Within r2SCAN+rVV10, Mg₂Bi (space group No. 129) is found to have an interband ε2 (3 eV) of 16 and an interband ε2 (5 eV) of 4.5.
Sc₂Fe₃Al (space group No. 194) was studied in DFT (r2SCAN), where its interband ε2 (3 eV) equals 13 and its interband ε2 (5 eV) equals 6.8.
YCuZnGe₂ (space group No. 119) was studied in DFT (r2SCAN), where its interband ε2 (3 eV) equals 15 and its interband ε2 (5 eV) equals 9.8.
Sc₅Rh₆Al (space group No. 71) was studied in DFT (r2SCAN), where its interband ε2 (0.5 eV) equals 101, its interband ε2 (0.75 eV) equals 62, its interband ε2 (1 eV) equals 50, its interband ε2 (1.25 eV) equals 31, its interband ε2 (1.5 eV) equals 20 and its interband ε2 (2 eV) equals 11.
Within DFT (r2SCAN), Zr2NiCu3Si4 (space group P-4m2) is found to have an interband ε2 (0.5 eV) of 17, an interband ε2 (0.75 eV) of 18, an interband ε2 (1 eV) of 26, an interband ε2 (1.25 eV) of 31, an interband ε2 (1.5 eV) of 25 and an interband ε2 (2 eV) of 22.
Within DFT (r2SCAN), MgHf3Zr4N8 (space group R-3m) is found to have an interband ε2 (3 eV) of 1.6 and an interband ε2 (5 eV) of 3.2.
Ca₃MgRh (space group No. 12) was studied in DFT (r2SCAN), where its interband ε2 (3 eV) equals 4.8 and its interband ε2 (5 eV) equals 4.3.
MgZr4C3 (space group R-3m) was studied in DFT (r2SCAN), where its interband ε2 (3 eV) equals 11 and its interband ε2 (5 eV) equals 7.7.
Hf₄BiSbAs₂ (space group No. 187) was studied in DFT (r2SCAN), where its interband ε2 (3 eV) equals 16 and its interband ε2 (5 eV) equals 9.8.
Within DFT (r2SCAN), Mg₆RhZn (space group No. 139) is found to have an interband ε2 (3 eV) of 9.4 and an interband ε2 (5 eV) of 2.5.
YNi (space group Cmcm) was studied in DFT (r2SCAN), where its interband ε2 (3 eV) equals 11 and its interband ε2 (5 eV) equals 5.0.
Ho₆Cu₁₆Al₇ (space group No. 225) was studied in DFT (r2SCAN), where its interband ε2 (0.5 eV) equals 118, its interband ε2 (0.75 eV) equals 77, its interband ε2 (1 eV) equals 54, its interband ε2 (1.25 eV) equals 38, its interband ε2 (1.5 eV) equals 25 and its interband ε2 (2 eV) equals 14.
Within DFT (r2SCAN), Sc₃Mg₃PdAu₂ (space group No. 189) is found to have an interband ε2 (3 eV) of 8.2 and an interband ε2 (5 eV) of 8.0.
Ba₂Au₄InGe₃ (space group No. 115) was studied in DFT (r2SCAN), where its interband ε2 (3 eV) equals 11 and its interband ε2 (5 eV) equals 6.7.
RaAsF (space group No. 63) was studied in r2SCAN+rVV10, where its interband ε2 (0.5 eV) equals 2.9, its interband ε2 (0.75 eV) equals 0.86, its interband ε2 (1 eV) equals 0.37, its interband ε2 (1.25 eV) equals 0.26, its interband ε2 (1.5 eV) equals 0.27 and its interband ε2 (2 eV) equals 0.22.
Within DFT (r2SCAN), La₄CeN₅ (space group No. 79) is found to have an interband ε2 (0.5 eV) of 7.8, an interband ε2 (0.75 eV) of 6.7, an interband ε2 (1 eV) of 8.9, an interband ε2 (1.25 eV) of 3.4, an interband ε2 (1.5 eV) of 1.2 and an interband ε2 (2 eV) of 3.3.